r2SCAN+rVV10//rev-vdW-DF2 predicts that SiBr2I(ads) → SiBrI(ads) + Br(ads) on hexagonal MoSi2(10-11) (Si termination) (remark: not checked against measurements; the surface itself rearranges) has a surface reaction energy ΔE, each adsorbate in its own cell of -0.89 eV.
RPBE//rev-vdW-DF2 predicts that the reaction Ru(Me-amd)* + O* → Ru(CH3NC(CH3)NCH2)* + OH* on Ru(10-11) (Me-amd: N,N'-dimethylacetamidinate) (remark: this method puts whole depositions too far uphill) has a surface reaction energy ΔE, each adsorbate in its own cell of -0.04 eV.
PBEsol on HSE06 geometries gives a lattice vacancy (Vac_Ge) in diamond-cubic germanium (at the measured lattice, charge -1, spin 1/2, about Cs symmetry, nucleus: Ge with 3 Ge at 2.51 to 2.53 Å, 3.35 Å from the atom with the most spin) (remark: probably depends on the cell's size; sensitive to the k-mesh; rough, as it's sensitive to the k-mesh; the isotropic part lacks core polarization) an a_iso(⁷³Ge) of -5.01 MHz and a ⁷³Ge dipolar hyperfine constant T (A∥ = a_iso + 2T) of -0.03 MHz.
PBEsol + a Boltzmann size-effect model predicts that Nb3Be2 (space group P4/mbm, tetragonal) (averaged over orientations, single crystal with fully diffuse surfaces) (remark: not checked against measurements; its bulk resistivity comes from a calculation that missed its lab check) has a film resistivity ρ at t = 5 nm, T = 295 K of 50.9 μΩ cm, a film resistivity ρ at t = 10 nm, T = 295 K of 45.9 μΩ cm, a film resistivity ρ at t = 20 nm, T = 295 K of 43.6 μΩ cm and a film resistivity ρ at t = 50 nm, T = 295 K of 42.3 μΩ cm.
PBEsol gives polar orthorhombic (Pca21) ZrO2 with Ca on 3.12% of the cation sites and compensating vacancies on 1.56% of the O sites (stress-free, one quasi-random Zr31CaO63 cell, uniform polarization reversal through the tetragonal structure) (remark: the same calculation in r2SCAN+rVV10 missed its lab check; real films switch at far lower fields) an Ec,int from the path's maximum slope, forward direction of 7.8 MV/cm and an intrinsic switching field from the maximum slope of the energy path, backward of 6.0 MV/cm.
HSE06-D3(BJ)//r2SCAN+rVV10 predicts that the etch step (*Si)2(*SiCl)SiCl + HCl(g) → (*Si)(*SiCl)SiCl2 + *SiH (HCl breaking the Si-Si back bond) on silicon (100)-(2×1) with a single chlorine on each dimer atom (1.18 nm² cell) (remark: not checked against measurements) has an E_ads before reaction (negative = bound) of -0.16 eV and a reaction energy from the separated reactants to the product of 0.21 eV.
PBEsol on HSE06 geometries predicts that an O vacancy defect (Vac_O) in rutile titanium(IV) oxide (space group P42/mnm, tetragonal) (charge 0, spin 1, about C1 symmetry, nucleus: O with 3 Ti at 1.87 to 2.03 Å, 2.03 Å from the atom with the most spin, the lower in isotropic coupling's size of 2 such) (remark: the sign means little, as η is near 1) has a ¹⁷O quadrupolar coupling constant CQ of -1.15 MHz.
transition-state theory on ωB97M-V//r2SCAN+rVV10 with a CCSD(T) cluster correction predicts that the etch step (*O)2SiF2 + HF(g) → (*O)SiF3 + *OH (HF breaking the Si-O back bond; once the site has reacted with 1 HF) on amorphous SiO2 slab with an areal density of 4.1 OH per nm² (at a site where one Si atom starts bonded to F at 1.57, F at 1.57, O at 1.61, O at 1.61 Å, 1.45 nm² cell) (remark: r2SCAN+rVV10 missed its lab check on barriers; one patch of a glass that a learned potential made; one site of one small amorphous model; the surface is metastable, as it has a lower form) has a log10 of the pseudo-first-order rate constant in s⁻¹ per free site, from the gas at 1 Torr and 25 °C of -13.9, a log10 of the pseudo-first-order rate constant in s⁻¹ per free site, from the gas at 1 Torr and 250 °C of -7.0, a log10 of the pseudo-first-order rate constant in s⁻¹ per free site, from the gas at 1 Torr and 600 °C of -3.3, a base-10 logarithm of the forward rate constant in s⁻¹ at 25 °C, with the adsorbed state as the initial state of -13.9, a base-10 logarithm of the forward rate constant in s⁻¹ at 250 °C, with the adsorbed state as the initial state of -2.6 and a base-10 logarithm of the forward rate constant in s⁻¹ at 600 °C, with the adsorbed state as the initial state of 3.5.
HSE06 gives a Ga atom occupying a B lattice site (Ga_B) in h-boron nitride (remark: this charge state isn't settled) a shortest Ga–N bond length, q = 0 of 1.78 Å, a gallium displacement from the lattice site in the 0 charge state of 0.95 Å, a shortest Ga–N bond length, q = -2 of 1.90 Å and a gallium displacement from the lattice site in the -2 charge state of 1.02 Å.
r2SCAN+rVV10//rev-vdW-DF2 predicts that Ir(cyclo[CH2CHCHCHCHCH])(EtCp) adsorbed on Ir(111) (remark: the same calculation in rev-vdW-DF2 missed its lab check) has a formation energy, ΔE_form, using solid Ir, CH4 gas and H2 gas as references of 11.86 eV.
RPBE//rev-vdW-DF2 gives the IrF6(a) + SiI3(a) → IrF5(a) + SiFI3(a) step at the silicon-terminated (011) plane of IrSi (indexed with b < a < c) (remark: this method puts whole depositions too far uphill) a surface reaction energy ΔE, each adsorbate in its own cell of -0.71 eV.
r2SCAN+rVV10 gives an In atom occupying a Hf lattice site (In_Hf) in CdI2-type hafnium(IV) sulfide a number of unpaired electrons in the 0 charge state of 1 and a number of unpaired electrons in the -1 charge state of 0.0.